First-principles data

| crystal | case | functional | Wiberg bond index of the In–N bond to the leaving group | IAO atomic charge at the In centre [e] | leaving-nitrogen IAO charge [e] |
|---|---|---|---|---|---|
| intermediate that forms as HF cleaves the In–N bond of an aqueous In(OH)F(H2O)-NHIn(OH)2(H2O) cluster representing InN | 3 further explicit waters, etchant at 1 mol/L, a path on which the metal first binds the new group; at this point: with the bond whole and a new group other than water on the metal | ωB97M-V/SMD//B3LYP-D4 | 0.44 | 1.60 | -1.01 |